Simulation summary

bare TiC(100), etch step CF4(g) → CF3 (near the surface, with no covalent bond to it) + F (on 1 Ti) (CF4 breaking its C-F bond), 1.21 nm² cell / rev-vdW-DF2//r2SCAN+rVV10 (remark: not checked against measurements) / forward activation barrier starting from the adsorbed reactant 1.59 eV / TS energy relative to separated reactants 1.41 eV / reverse activation energy 0.26 eV / overall activation barrier (maximum energy increase from any state to a subsequent one) 1.59 eV